Calculated properties

Fe₂P₃Se in Pm, No. 6 by r²SCAN + spin-orbit coupling => magnetic anisotropy energy density 0.12 MJ/m³, E_MCA 0.030 meV per magnetic atom
ZrPd₉Bi₂ in P4/mmm, No. 123 by r2SCAN => Zr 4d electron count per atom (filled states) 2.7, mean energy of the filled zirconium 4d states measured from the Fermi level -3.44 eV, Pd 4d electron count per atom (filled states) 9.3, mean energy of the filled palladium 4d states measured from the Fermi level -3.10 eV, Bi 6s electron count per atom (filled states) 1.7, mean energy of the filled bismuth 6s states measured from the Fermi level -11.52 eV
Zr₂CoH₅ in P4/ncc, No. 130 by r2SCAN => ωp 2.80 eV, root mean square (RMS) electron velocity on the Fermi surface 3.55 ×10⁵ m/s, ρλ 23.2 ×10⁻¹⁶ Ω m², lowest Drude plasma frequency 2.64 eV, max. plasma freq. 3.10 eV, figure of merit ρλ along the optimal transport axis 19.6 ×10⁻¹⁶ Ω m²
FeAlF₅ in Immm, No. 71 by r²SCAN+U => b-axis hole effective mass 20 m_0
MgPd2Sb in P4/mmm by r2SCAN => ⟨V_Bader⟩(Mg) 5.7 Å^3, ⟨V_Bader⟩(Pd) 20.7 Å^3, ⟨V_Bader⟩(Sb) 21.5 Å^3
C₆H₁₈I₆N₂Pb in P2₁/c, No. 14 by r²SCAN+rVV10 => electric field gradient (EFG) Vzz at nitrogen nuclei 1.34 ×10²¹ V/m², (Vxx − Vyy)/Vzz at the N site 0.36, size of the N NMR quadrupolar coupling CQ 0.661 MHz, highest nuclear quadrupole resonance frequency of nitrogen 0.555 MHz, electric field gradient (EFG) Vzz at lead nuclei -11.8 ×10²¹ V/m², (Vxx − Vyy)/Vzz at the Pb site 0.48
Ti₄RhN₂ in Cmcm, No. 63 by r2SCAN (remark: metallic, and in good metals electrons carry most of the heat) => Pugh ratio (K/G) 1.78, longitudinal sound velocity 7.90 km s⁻¹, S-wave velocity VS 4.48 km s⁻¹, Debye velocity 4.98 km s⁻¹, Debye temperature TD 643 K, glass limit of κ_lat 1.8 W/(m K)
KBeGaCl4 in P21/m by r²SCAN+rVV10 => mean atomic volume 24.6 Å3/atom